First-principles data

When molybdenum-site chromium (site 1 of 3) in Ta2Mo3C2N3 in P3m1 (1/12 substitution) is calculated with PET-OMat-S (machine-learned potential), the substitutional energy is 0.5 eV.

When Ni substituting for Fe in FePd7 in Fm-3m (1 in 4) is calculated with MACE-MPA-0 (machine-learned potential), the substitutional energy is 0.5 eV.

We ran LDA on Pd substituting for Ge (site 2 of 2) in 4H-Ge in P63/mmc (1 in 32) (remark: doubtful: it includes the strain energy of another functional's geometry) and found that its substitutional energy is 0.5 eV.

We ran GGA-PBEsol on gallium-site thallium in Pt4Zn3Ga in C2/m (1/4 substitution) and found that its substitutional energy is 2.0 eV.

When bismuth-site gold (site 2 of 2) in rhombohedral barium bismuthate (1/6 substitution) is calculated with r²SCAN, the substitutional energy is 3.2 eV.

When iridium-site ruthenium (site 2 of 2) in Zr4MoIr3 in I4/mmm (1/12 substitution) is calculated with rMS-RPBEl (remark: doubtful: it includes the strain energy of another functional's geometry), the substitutional energy is 0.4 eV.

When aluminum-site magnesium in FeSi-type PtAl (1/16 substitution) is calculated with GGA-PBEsol, the substitutional energy is 0.8 eV.

When indium-site lead in Cu17In2 in R-3m (1/4 substitution) is calculated with r²SCAN, the substitutional energy is 0.6 eV.